According to HSEsol, Zn12In in C2/m has a mean density of states in a window of roughly ±0.4 eV centred on E_F of 0.293 states/eV per atom.